Task: estimate the PBE result for Mn2FeCo3Ni6 (Pmm2) (-0.8% biaxial strain in the (001) plane).
Answer: total magnetic moment per atom 1.39 μB per atom

Q: What does PBE give for rhombohedral Al1 Ga1 O6 Zn3 (R3m)?
A: The cell volume per atom is 11.2 Å³ per atom.

Q: What does HSE03 give for TlAl2P3 (I-4m2)?
A: The theoretical direct gap E_g,dir is 1.588 eV.

Q: What does HSE06 give for cubic Hf1 O4 Si1 (F-43m) (on the lattice of TiSiO4)?
A: The theoretical band gap E_g is 6.51 eV.
Experimentally, unstrained Hf1 O4 Si1 (amorphous) has a band gap of 6.0 eV.

Task: estimate the PBE result for wurtzite CdS (P63mc).
Answer: lattice parameter along the a axis 4.200 angstrom, c 6.836 angstrom, ρ 4.594 g/cc, mean NN distance 2.568 angstrom and minimum nearest-neighbour distance for Cd 2.568 angstrom
In experiments on it, a = 4.136, c = 6.714 Å (hexagonal, 300 K) and the density is 4.82 g/cm³ (300 K).

Q: What does PBE give for tetragonal Au1 F4 K1 (I4/mcm)?
A: The ρ is 4.642 g/cc, the mean NN distance is 2.097 angstrom, the lattice parameter along the a axis is 6.228 angstrom, the c is 11.51 angstrom and the ⟨d_NN⟩ (K site, 8-fold coordination) is 2.785 angstrom.
Experiment gives it a density of 5.07 g/cm³ (KBrF4 type, powder, X-ray density) and a = 5.99, c = 11.38 Å (KBrF4 type, X-ray powder diffraction).

Task: estimate the PBE result for tetragonal ordered In0.75Ga0.25Te (I422) (at 0.5 GPa).
Answer: lattice parameter along the a axis 8.374 angstrom, c 7.138 angstrom, ρ 6.134 g/cc and mean NN distance 3.019 angstrom

Q: What does PBE+U give for trigonal Nb2 Ni1 O9 Sr3 (P-3m1)?
A: The total magnetic moment per atom is 0.13 μB per atom.